According to B3LYP-D4/C-PCM, the fourth transition state in the aqueous cleavage of the Si-Si bond of SiH2-SiH2 in the ring SiH2(SiH2)5 (a cluster model of amorphous silicon) by F⁻ (3 further explicit waters, etchant at 1 mol/L, associative path; at this point: H transfer) has a Si-Si distance (bond to the leaving group) of 4.250 Å and a magnitude of the imaginary frequency of 1076 cm-1. According to B3LYP-D4/C-PCM, the transition state in the aqueous cleavage of the Si-Si bond of SiH(OH)2-SiH3 (a cluster model of silicon) by acid hydrolysis with H3O⁺ (3 further explicit waters, etchant at 1 mol/L, direct path with no adduct; at this point: Si-O forms, Si-Si breaks and 3 H transfers) has a Si-Si distance (bond to the leaving group) of 3.213 Å, a magnitude of the imaginary frequency of 131 cm-1, a Si-O distance (forming bond) of 1.691 Å and an angle between the forming bond and the bond to the leaving group of 180 degrees. According to B3LYP-D4/C-PCM, the transition state in the aqueous oxidation of the Si-Si bond of Si(SiH3)(OH)2-SiH3 (a cluster model of silicon) by Cl2 (3 further explicit waters, etchant at 1 mol/L, one-step oxidation; at this point: 2 Si-Cl bonds form, Si-Si breaks and Cl-Cl breaks) has a Si-Si distance (bond to the leaving group) of 2.530 Å, a magnitude of the imaginary frequency of 206 cm-1, a Si-Cl distance (forming bond) of 2.945 Å and an angle between the forming bond and the bond to the leaving group of 60 degrees. At the B3LYP-D4/C-PCM level, the intermediate in the aqueous oxidation of the Si-Si bond of SiH(OH)-SiH2 in the ring SiH(OH)(SiH2)5 (a cluster model of amorphous silicon) by HO2⁻ (3 further explicit waters, etchant at 1 mol/L, multistep oxidation; at this point: adduct) shows a Si-Si distance (bond to the leaving group) of 2.377 Å. At the B3LYP-D4/C-PCM level, the solvated second intermediate (INT2) in NH2O⁻ cleavage of the Si-Si bond of cluster SiHF2-SiH3 (Si model) in aqueous solution (3 further explicit waters, etchant at 1 mol/L, associative path; at this point: adduct) shows a Si-Si distance (bond to the leaving group) of 2.400 Å. According to B3LYP-D4/C-PCM, the first intermediate in the aqueous cleavage of the Si-Si bond of Si(OH)3-SiH2SiH3 (a cluster model of silicon) by water (3 further explicit waters, in pure water, associative path; at this point: adduct) has a Si-Si distance (bond to the leaving group) of 2.347 Å. At the B3LYP-D4/C-PCM level, the second transition state in the aqueous oxidation of the Si-Si bond of Si(OH)-Si at a corner of a ten-atom cage cut from silicon and capped with H, as on a (111) face (a cluster model of silicon) by H2O2 with F⁻ (3 further explicit waters, etchant at 1 mol/L, its parts already together, multistep oxidation; at this point: Si-O forms, Si-Si breaks, O-O breaks and H transfer) shows a Si-Si distance (bond to the leaving group) of 2.552 Å and a magnitude of the imaginary frequency of 388 cm-1. According to B3LYP-D4/C-PCM, TS2 for the aqueous H2O2 oxidation of the Si-Si bond in the Si(SiH3)F2-SiH3 silicon cluster (2 further explicit waters, etchant at 1 mol/L, multistep oxidation; at this point: Si-O forms, Si-Si breaks, O-O breaks and 2 H transfers) has a Si-Si distance (bond to the leaving group) of 2.425 Å and a magnitude of the imaginary frequency of 441 cm-1.